Calculated properties

* (101)-oriented α-cristobalite SiO$_{2}$ with a single-silanol surface concentration of 4.9 × 10¹⁴ cm⁻², W atom (in F4HO2W; bonded to 4 F and O, and to O of the surface) of the adsorbed product of the step O-WF5* + H2O2 → O-WF4(OOH)* + HF (earlier: WF6 binds at O-H and loses F as HF), areal coverage of 0.61 per square nanometer: HSE06 ΔSCF on r2SCAN+rVV10 geometries (remark: its lab check passed, but had no case like this; its calibration, in a metal, may not carry over; the product may have lower forms; less sure, as electrons probably drifted into a level that the hole pulls down; functionals disagree widely; less sure for a transition metal in a compound) W 4f7/2 BE (vs. E$_{vac}$ of the adsorbate-free surface, one-point calibration to experiment) 43.46 eV
* amorphous ternary oxide containing indium and gallium in a mole ratio of 3 to 1, O atom (bonded to 3 In and 1 Ga; 2.94 Å from the defect) at an O vacancy holding one H (charge +1; as H on metal; the missing O was bonded to 4 In; nearest metals In at 2.0 Å, In at 2.2 Å, In at 2.4 Å, In at 2.6 Å and In at 3.3 Å): HSE06 on r2SCAN geometries (remark: such values missed their lab check; a learned potential made the glass) C_Q (e²qQ/h) of ¹⁷O -0.77 MHz
* clean Ir(111) surface, C atom (in C5H7CuO2; bonded to O and 2 C; one of 2 alike) of the adsorbed product of the step Cu(acac)2 → Cu(acac)* + acac*, areal coverage of 0.98 per square nanometer: RPBE ΔSCF on r2SCAN+rVV10 geometries (remark: not checked against measurements; the product may have lower forms; a charge-transfer final state, so the main line may lie higher) work-function-corrected C 1s binding energy shift vs. C with 4 bonded H neighbours in CH$_{4}$ vapour (Φ of the adsorbate-free surface added) 0.40 eV
* zinc-blende Si$_{0.5}$Ge$_{0.5}$, Ga substitutional on Si next to the Si vacancy, an ordered alloy, charge 0, spin 1/2, about C1 symmetry, nucleus: Si with 4 Ge at 2.39 to 2.41 Å, 2.4 Å from the atom with the most spin: HSE06 Voronoi atomic spin population ρ 0.045 electrons, s-orbital spin population in the atom's PAW sphere 0.001 electrons, local p-channel spin population (PAW-sphere projection) 0.010 electrons, d-orbital spin population in the atom's PAW sphere 0.004 electrons
* clean Rh(111) surface, O atom (bonded to C; O-C 1.15 Å; one of 2 alike) of intact adsorbed dicobalt hexacarbonyl tert-butylacetylene, areal coverage of 1.01 per square nanometer: PBEsol ΔSCF on r2SCAN+rVV10 geometries (remark: its lab check passed, but had no case like this; partly dissociated, with a bond stretched by over 18%; at best metastable, as a reacted form is lower; a charge-transfer final state, so the main line may lie higher) O 1s core-level binding energy (CLBE, Fermi-level reference, aligned to one measured peak) 532.15 eV
* MgO (magnesium oxide), B substitutional on Mg next to the Mg vacancy, charge 0, spin 1/2, about Cs symmetry, nucleus: O with 5 Mg at 2.13 to 2.23 Å, with the most spin: r2SCAN on HSE06 geometries (remark: HSE06, which gave the structure, may spread the hole too far; in a test radical the isotropic part was over 25% off the all-electron value) ¹⁷O A$_{iso}$ -69.8 MHz, electron–nuclear dipolar coupling constant T for ¹⁷O (A∥ = A$_{iso}$ + 2T) -85.9 MHz
* amorphous In-Ga-Zn-O (In:Ga:Zn = 2:1:3), hydroxyl's O at interstitial H (charge +1): r2SCAN with half a core hole (remark: such values missed their lab check; a learned potential made the glass; some sites include a lasting rearrangement of the glass) 1σ scatter of the O K-edge XAS center-of-gravity shift over 29 sites 0.26 eV, mean O K-edge XAS centroid shift for the 8 sites bonded to 2 In and 1 Zn, relative to the same atom in the defect-free structure 1.48 eV, O K-edge XAS centroid shift versus the same atom in the defect-free cell, averaged over 3 sites with 3 In neighbours 1.59 eV, averaged shift in the mean absorption energy of the O K edge relative to the same atom without the defect, 5 sites bonded to 1 In, 1 Ga and 1 Zn 1.25 eV, mean O K-edge XAS centroid shift for the 5 sites bonded to 1 In and 2 Zn, relative to the same atom in the defect-free structure 1.61 eV, O K-edge XAS centroid shift versus the same atom in the defect-free cell, averaged over 5 sites with 3 Zn neighbours 1.38 eV
* Ru(0001), with a quarter layer of O in hcp hollows (2×2), band of the rock of CH3 bonded to three Ru (the lower in wavenumber of 2 such; one mode per cell) at the reacting site after the step AlMe3 → AlMe2* + Me*, cell area 1.0 nm²: r2SCAN+rVV10 (remark: not checked against measurements; the product may have lower forms) integrated IR absorption intensity per cell, polarised along the surface normal 0.0 km/mol
* the gas-phase dissociative ionization e⁻ + LaH(OEt)2 → LaH(OEt)⁺ + OEt + 2 e⁻: PBE0-D3(BJ)//ωB97X-D3(BJ) (remark: not checked against measurements; a structure keeps a stray imaginary mode) thermodynamic threshold (T = 0 K) 9.65 eV
* Ge(100)-(2×1) slab with one OH at the same end of every dimer in a row and one H at the opposite end, O atom (in HO4Ru; bonded to Ru, and to Ge of the surface) of reacted RuO4 (turned into HO4Ru (with H from the slab, on Ge)), areal coverage of 0.78 per square nanometer: PBEsol ΔSCF on r2SCAN+rVV10 geometries (remark: not checked against measurements; other products may be lower) O 1s binding energy minus that of O bonded to Ru in gaseous RuO$_{4}$ -4.63 eV
* O_i near the a-HfO$_{2}$/a-InGaZn$_{4}$O$_{7}$ interface, amorphous InGaZn$_{4}$O$_{7}$ layer, 4.0 Å away from interface 2, bonded to 1 oxygen when the charge is +2 and to 4 zinc when it is -2, Fermi level at the top of the valence band of amorphous InGaZn$_{4}$O$_{7}$, with respect to O$_{2}$ molecules: HISS (remark: one site in one model; not converged with the cell's size; not checked against measurements) E^f (q = +2) -2.12 eV, E^f (q = +1) -0.66 eV
* TaN(0001) (θ phase), NH-terminated with every next-layer N site filled by NH, reaction N-Ta(NMe2)4* + H → N-Ta(NMe2)3(NMeCH2)* + H2 (hydrogen abstraction by a radical; following N-H* + Ta(NMe2)5 → N-Ta(NMe2)4* + HNMe2; the grafted Ta is bonded to one N of the surface), 0.89 nm² surface cell: r2SCAN+rVV10 (remark: not checked against measurements; its electronic state is in doubt) E$_{ads}$ of the unreacted molecule (negative = bound) -0.13 eV, reaction energy with both reactants and products at infinite separation -0.84 eV, reaction energy to the adsorbed product state, referenced to the separated reactants, before desorption -0.90 eV, desorption energy of the gas-phase product 0.06 eV
* C-type Sc$_{2}$O$_{3}$, Al substitutional on Sc next to a H interstitial, charge +1, on the Sc site with 6 O at 2.12 Å, atom: Sc with 6 O at 2.06 to 2.24 Å and 1 H at 2.18 Å, 2.2 Å from the defect: PBEsol ΔSCF on r2SCAN geometries (remark: such values missed their lab check, which had only other elements) Sc 2p BE shift referenced to the same crystallographic site in the pristine host 0.23 eV, Sc 2p binding energy minus its site-averaged value in the defect-free lattice 0.20 eV
* wurtzite-type Al$_{0.67}$Sc$_{0.33}$N(0001) capacitor with Ti-terminated TiN(111) electrodes at zero bias, 8 cation planes thick, ordered alloy with zigzag chains of the rarer cation, rock-salt TiN strained to fit the film, abrupt single-domain model, with Al in place of all the outermost cations at its top interface, polarized away from the top interface: r2SCAN+rVV10 (remark: not checked against measurements; the electrode is strained by up to 5.6%) ΔΦ$_{Bn}$ (top interface, vs. stoichiometric interface) -0.03 eV
* bare β-Si3N4(0001), N atom (bonded to 2 C and Ta; one of 3 alike) of intact adsorbed Ta(NMe2)5, coverage 0.67 per nm²: HSE06 ΔSCF on r2SCAN+rVV10 geometries (remark: its lab check passed, but had no case like this; the surface is metastable, as it has a lower form; at best metastable, as a reacted form is lower) N 1s BE (vs. E$_{vac}$ of the adsorbate-free surface, one-point calibration to experiment) 404.15 eV, N 1s core-level shift with respect to the substrate line 1.49 eV
* interstitial O near the interface of amorphous HfO2 on amorphous InGa3Zn2O8, 6.3 Å into the amorphous InGa3Zn2O8 from interface 1, bonded to 1 Ga + 1 O at charge +1, bonded to 1 Ga + 1 In + 2 Zn at charge -2: TASK (remark: one site in one model; a metastable level in HSE06; includes a wider rearrangement of the stack; the defect moves or rebonds away from this site; not converged with the cell's size; its depth differs with its charge; the same calculation in HSE06 missed its lab check) E(0/-1) − E$_{V}$, with E$_{V}$ of amorphous InGa$_{3}$Zn$_{2}$O$_{8}$ 1.46 eV